Calculated properties

## tetragonal Al4Ca [I4/mmm, #139]
HSE06 results
remark: not checked against measurements
Fermi surface area summed over both spins: 15.9 Å⁻²
mean Fermi velocity: 9.50 ×10⁵ m/s
density of states at the Fermi level: 0.247 states/(eV atom)

## monoclinic ordered Ga0.125Al0.875N [Cm, #8], W substitutional on Al (W_Al), an ordered alloy, on the 4b site with 4 N neighbours at a mean 1.89 Å
HSE06 results
remark: a charge may not be stable
lowest stable charge: -2 e